Calculated properties

* Ce-substituted Pca2₁ Hf0.5Zr0.5O2, 6.25% of cation sites, (001) film, +2% epitaxial strain, one Hf15Zr15Ce2O64 SQS supercell: r2SCAN+rVV10 average volume per cation 34.95 Å3, average polar anion displacement relative to the fluorite structure 0.257 Å, mean in-plane stress (tensile positive) 8.1 GPa
* Mo(321) with adsorbed CH2CH(C)O: r2SCAN+rVV10//rev-vdW-DF2 (remark: the same calculation in rev-vdW-DF2 missed its lab check) formation energy relative to CH4(g), H2O(g) and H2(g) 1.66 eV
* methylated amorphous SiO2 with 2.8 Si-CH3/nm² and 1.4 OH/nm² (model of SiOCH), reaction O-H* + HfCl4 → O-HfCl3* + HCl at a full inhibitor layer of (dimethylamino)trimethylsilane (bound by SiMe3(NMe2) + H* → SiC3H9* + C2H7N; 0.7 per nm²), surface cell area 1.45 nm², p = 10 Pa: transition-state theory on optB88-vdW//r2SCAN+rVV10 (remark: not checked against measurements; one patch of a glass that a learned potential made; the slab may have a lower form; with estimated vibrations) base-10 logarithm of the per-site net rate in s⁻¹ at 150 °C, assuming no competing reactions -0.4, base-10 logarithm of the per-site net rate in s⁻¹ at 250 °C, assuming no competing reactions -0.3, base-10 logarithm of the per-site net rate in s⁻¹ at 350 °C, assuming no competing reactions -0.2
* reaction RuHF2(g) + e⁻ → RuHF⁺(g) + F(g) + 2e⁻: B2GP-PLYP-D3(BJ)//ωB97X-D3(BJ) (remark: not checked against measurements) thermodynamic energy threshold E_thr at 0 K 13.72 eV
* β-Ga2O3 (C2/m) with S on 5.56% of the O sites (3.2×10²¹ cm⁻³), periodic array of neutral dopants, site beside 3 Ga (1 of them tetrahedral), at the undoped r2SCAN lattice, no spin-orbit coupling: HSE06 on r2SCAN geometries (remark: not checked against measurements; the valence band edge is ill-defined) computed mean energy of the lowest impurity band in the gap (above the valence band edge) 0.48 eV, computed bottom of the lowest impurity band in the gap (above the valence band edge) 0.23 eV, computed top of the lowest impurity band in the gap (above the valence band edge) 0.66 eV, filling of the lowest impurity band in the gap 100 %, share on S of the lowest impurity band in the gap 34 %, share on S's neighbors of the lowest impurity band in the gap 11 %
* Si0.5Ge0.5(100)-(2×1), with one H on each dimer atom, etch step (*Ge)SiF3 + HF(g) → *GeH + SiF4(g) (HF breaking the last Si-Ge back bond; once the site has reacted with 2 HF), initial bond lengths at one Si site: Si–F 1.58, 1.59, 1.59 Å, Si–Ge 2.37 Å, cell area 1.22 nm²: r2SCAN+rVV10 (remark: not checked against measurements; one random arrangement of the alloy) initial-state adsorption energy E_ads (negative values indicate binding) -0.28 eV, ΔE_rxn (separated reactants → separated products) -1.34 eV, reaction energy to the adsorbed products, referenced to the separated reactants, excluding desorption -1.63 eV, desorption energy of the gaseous reaction product 0.29 eV
* rocksalt MgO, nearest-neighbor B_Mg–H_i pair, charge +2, atom: Mg with 6 O at 1.99 to 2.18 Å and 1 B at 2.42 Å, 2.4 Å from the defect: DFT-r2SCAN net Bader charge on Mg in the ground state 1.66 e, change in Mg Bader charge relative to the perfect crystal -0.01 e
* a-BN (sp²), one Ne atom, at the minimum-energy site of one simulation cell, centre 2.9 Å from the closest atom of the guest-free glass, closest contact Ne···B = 2.93 Å: PBE0-D3(BJ) on r2SCAN+rVV10 geometries (remark: not checked against measurements; the glass is a bond-switching model; bonds of the glass change; counted from a lower form of the glass) solution energy E_sol (gas-phase reference, negative = bound) -0.05 eV
* α-AlF3(01-12) (CN = 5 site), reaction Al(CH3CN)* + 3 F* → Al vacancy + AlF3(CH3CN)(g) at a top Al atom (originally bonded to 5 F), 1.92 nm² supercell: HSE06-D3(BJ)//r2SCAN+rVV10 (remark: not checked against measurements) desorption energy (E_des) of the etch product 5.67 eV
* 2×1-reconstructed Si(100) with both atoms of each dimer terminated by one H apiece, reaction [C4H9O3P]H* + MoO2Cl2 → [C4H9O3P]MoO2Cl* + HCl at a full inhibitor layer of butylphosphonic acid (bound by BuPO3H2 + H* → PC4H10O3* + H2; 5.1 per nm²), surface cell area 1.18 nm²: rev-vdW-DF2//r2SCAN+rVV10 (remark: not checked against measurements; a chelated product may be lower) ΔE_rxn (separated reactants → separated products) 1.73 eV
* phi-AgIn2, geometry optimized at the r²SCAN level: DFT-r2SCAN Sharvin conductance per unit area through the (001) plane 0.805 ×10¹⁵ S/m², Sharvin conductance per unit area through the (100) plane 0.799 ×10¹⁵ S/m², Sharvin conductance per unit area through the (110) plane 0.737 ×10¹⁵ S/m², Sharvin conductance per unit area through the (101) plane 0.770 ×10¹⁵ S/m², Sharvin conductance per unit area through the (111) plane 0.787 ×10¹⁵ S/m²
* amorphous HfO2 with 6.7 OH per 100 Å² of surface, reaction O-H* + Hf(NMe2)4 → O-Hf(NMe2)3* + HNMe2 (Hf(NMe2)4 = tetrakis(dimethylamido)hafnium) at a full inhibitor layer of hexanethiol (bound by HexSH + OH* → C6H13S* + H2O; 4.2 per nm²), less one molecule per cell,, surface cell area 1.19 nm², p = 10 Pa: transition-state theory on ωB97M-V//r2SCAN+rVV10 (remark: not checked against measurements; an unconfirmed saddle; one patch of a glass that a learned potential made; the separated products may be too high; with estimated vibrations) base-10 logarithm of the per-site net rate in s⁻¹ at 150 °C, assuming no competing reactions -12.0, base-10 logarithm of the per-site net rate in s⁻¹ at 250 °C, assuming no competing reactions -10.8, base-10 logarithm of the per-site net rate in s⁻¹ at 350 °C, assuming no competing reactions -10.0
* gas-phase reaction SnBr4 + NH3 → SnBr3(NH2) + HBr: ωB97M-V//PBE0-D3(BJ) (remark: not checked against measurements) reaction enthalpy at 298 K 85.0 kJ/mol, reaction Gibbs free energy at 298 K and 1 bar 77 kJ/mol, reaction Gibbs free energy at 500 K and 1 bar 70 kJ/mol, reaction Gibbs free energy at 700 K and 1 bar 63 kJ/mol
* diamond-structure Ge (Fd-3m) in which Sn replaces 0.781% of the atoms (N_Sn = 3.4×10²⁰ cm⁻³), periodically repeated neutral dopants, lattice constants fixed at the undoped r2SCAN values, no SOC, L-point conduction band edge: LAK on r2SCAN geometries (remark: the same calculation in HSE06 missed its lab check) computed energy gap change due to doping, between the band edges of host character -0.004 eV
* hydrogen-covered Si0.75Ge0.25 (001) surface with 2×1 periodicity, apart from the reaction site, with in-plane lattice constrained to silicon (ε = −1.0%), reaction Si2H6(g) → SiH3* + SiH3* (dissociative adsorption) at the two atoms of one dimer (bare Ge and bare Ge), 2.36 nm² supercell: rev-vdW-DF2//r2SCAN+rVV10 (remark: not checked against measurements; one random arrangement of the alloy) binding energy before reaction (negative if bound) -0.40 eV, energy of reaction, from isolated reactants to product -1.90 eV
* amorphous Si3N4 surface with 4.3 NH2 nm⁻² and 4.3 NH nm⁻², MoCl5 adsorbed on a full inhibitor layer of hexafluoroacetylacetone (enol) (bound by Hhfac + NH2* → C5HO2F6* + NH3; 1.7 per nm²), less one molecule per cell,, surface cell area 1.16 nm²: transition-state theory on rev-vdW-DF2//r2SCAN+rVV10 (remark: not checked against measurements; one patch of a glass that a learned potential made; the slab has a lower form; with estimated vibrations) Arrhenius E_des for intact molecular desorption at 400 °C 1.08 eV, log10 of the molecular desorption rate constant in s⁻¹ at 250 °C 7.5, log10 of the molecular desorption rate constant in s⁻¹ at 400 °C 9.9, log10 of the molecular desorption rate constant in s⁻¹ at 550 °C 11.3
* isolated neutral Cr–Hg diatomic system, different orbitals for different spins, lowest state found: scalar-relativistic Hartree-Fock (remark: unlike r2SCAN's) N_α − N_β at R = 0.4 Å 2, N_α − N_β at R = 0.45 Å 2, N_α − N_β at R = 0.5 Å 2, N_α − N_β at R = 1 Å 4, N_α − N_β at R = 1.1 Å 4
* gas-phase dissociative ionization e⁻ + ZnMe(OH) → ZnMe + OH⁺ + 2 e⁻: B2GP-PLYP-D3(BJ)//ωB97X-D3(BJ) (remark: not checked against measurements) thermodynamic energy threshold E_thr at 0 K 17.28 eV
* an intermediate of the gas-phase reaction MoO2Br2 + SiH3OSiOSiH3 → MoO2(SiBr(OSiH3)2)Br, singlet, with both the old and the new bonds; second reactant: a molecular model of a twofold Si, which is a silylene; surface modeled: silica: ωB97M-V//ωB97X-D3(BJ) (remark: not checked against measurements) ΔH(298 K) relative to separated reactants -106.8 kJ/mol
* InGaZnO4 (P2/m), N on O's site next to a vacancy of Zn, Ga and Zn ordered in rows, charge -2, spin 1/2, on the O site with 2 Ga and 2 Zn at a mean 2.03 Å, about Cs symmetry: r2SCAN on HSE06 geometries total gallium spin population -0.02 electrons, total indium spin population 0.00 electrons, total nitrogen spin population 0.90 electrons, total oxygen spin population 0.12 electrons, total zinc spin population 0.00 electrons
* bare (0001)-oriented ruthenium surface, C atom (in CO; bonded to O, and to Ru of the surface) of the adsorbed product of the step Ni(CO)4 → Ni(CO)3* + CO*, coverage 0.99 × 10¹⁴ cm⁻²: RPBE ΔSCF on r2SCAN+rVV10 geometries (remark: its lab check passed, but had no case like this; the product may have lower forms) C 1s XPS peak position on a Fermi-referenced binding-energy scale calibrated with one measured line 285.42 eV
* amorphous carbon-doped silicon oxide (SiCOH) with a methyl/Si molar ratio of two thirds (represented by Si27C18O45H54), reaction Si-CH3 + CH3OH → Si-OCH3 + CH4 of one molecule with one Si-CH3 bond, lowest among the bonds of this kind examined: PBE0-D3(BJ) on r2SCAN+rVV10 geometries (remark: barely checked against measurements; the glass is a bond-switching model; probably about 0.2 eV too low, to judge by coupled cluster on molecules) ΔE‡ (relative to the separated gas molecule and glass) 1.50 eV
* gas-phase reaction Ir(acac)(cod) + NH3 → Ir(NH2)(cod) + Hacac, acac: acetylacetonato, cod: 1,5-cyclooctadiene: ωB97M-V//PBE0-D3(BJ) (remark: not checked against measurements; a species has a lower, rearranged form) reaction enthalpy at 298 K 183.4 kJ/mol, reaction Gibbs free energy at 298 K and 1 bar 164 kJ/mol, reaction Gibbs free energy at 500 K and 1 bar 150 kJ/mol, reaction Gibbs free energy at 700 K and 1 bar 135 kJ/mol
* interstitial O in a stack of monoclinic ZrO2(010) between TiN(001) electrodes with 5.5 extra O per nm², interface #1, 2.5 Å from the electrode's outermost atomic layer, 9.2×10¹³/cm²: DFT-PBEsol (remark: one site in one model; only its sign was checked against measurements) electron injection barrier shift (positive = EWF increase) 0.17 eV